Calculated properties

interstitial H in amorphous In-W-Zn-O with an In:W:Zn atomic ratio of 3:1:2, 155-atom cell, configuration 1, Fermi energy at the conduction band edge, ½H2 reference by hybrid DFT (HSE06) (remark: a learned potential made the glass; not checked against measurements; includes a lasting rearrangement of the glass) => energy of formation at the most favourable site as a hydroxyl group with two neighbouring trapped electrons (charge -1) -0.45 eV